Computed values

At the PBEsol level, the (110) surface of Hf3RuZn2 (P4/mmm) (6.9 Å film) shows a work function Φ of 4.29 eV. At the r²SCAN+rVV10 level, Br replacing S (site 1 of 2) in a sheet of ZrTiSnS6 (substituted fraction x = 1/24) shows a computed width of the largest electronic gap close to EF of 0.866 eV and a computed energy gap between occupied and unoccupied states of 0.000 eV. At the optB88-vdW level, a (11-20) film of Ta4SnC2P (≈8-Å-thick layer with the outermost Sn substituted by Si, indices in the ordered crystal's lattice basis) shows a N(E) within ~0.2 eV of EF of 0.600 states/eV per atom. At the HSE06 level, Nb2MoRu4Ag (P4/mmm, No. 123) shows a N(E) within ~0.4 eV of EF of 0.554 states/eV per atom. According to rVV10, a sheet of HfTiPt2Se8 (C2, No. 5) (number of layers: 1) has a computed Eg (direct) of 0.887 eV. According to HSE06, Ni replacing Cu (site 2 of 4) in Cu10Sn3 (P63/m, No. 176) (substituted fraction x = 1/20) (remark: doubtful) has a N(E) within ~0.4 eV of EF of 0.193 states/eV per atom. According to PBEsol, the (001) surface of TiCuSb (I4/mmm) (6.7 Å film) has a work function Φ of 3.73 eV. At the r²SCAN level, B4PAs2Sb (010) (Cm, No. 8) (5.1 Å thick layer) shows a surface energy of 1.50 J m⁻². At the LDA level, BaZnSe2 (P42/m, No. 84) shows an electron band mass of 0.28 m0. At the PBEsol level, a neutral Y-site vacancy (site 2 of 2) in Y2Sc5InN8 (P4/mmm, No. 123) (32 atoms/cell) shows a computed width of the largest electronic gap close to EF of 0.662 eV and a computed energy gap between occupied and unoccupied states of 0.000 eV. According to LDA, a neutral Y-on-Sc antisite defect (site 2 of 2) in YSc3Al2N6 (C2/m, No. 12) (supercell size: 36 atoms, reference: pure elements) (remark: doubtful: it includes the strain energy of another functional's geometry) has a formation energy of 0.62 eV. According to PET-MAD-S 1.6 (machine-learned potential), Li2RaGeSe4 (I-42m, No. 121) has a lowest optical-branch frequency at the BZ center (negative for an imaginary mode) of 51.10 cm-1.